DFT results

Hf₂V₃Ir (space group R3̄m, rhombohedral)
functional: r²SCAN
average volume per atom: 16 A^3/atom